Calculated properties

formula, case, method, result
[MoO₂F(OH)(H₂O)₂] in water, "distorted octahedral, singlet", ωB97M-V/SMD//B3LYP-D4 with no outer waters, Wiberg bond index (WBI) between Mo and F 0.55; minimum Wiberg index of the Mo=O bonds 1.73; max WBI(Mo–O_oxo) 1.76; Wiberg bond index (WBI) between Mo and the hydroxo ligand 0.78; smallest Wiberg bond order among the Mo–OH2 bonds 0.17; WBI_max(Mo–OH₂) 0.19
aqueous [MoF(OH)2(H2O)3], "octahedral, quartet", ωB97M-V/SMD//B3LYP-D4 with no outer waters, Wiberg bond index (WBI) between Mo and F 0.50; lowest Mo–OH Wiberg bond index 0.60; largest Mo–O(hydroxo) Wiberg bond index 0.61; smallest Wiberg bond order among the Mo–OH2 bonds 0.24; WBI_max(Mo–OH₂) 0.28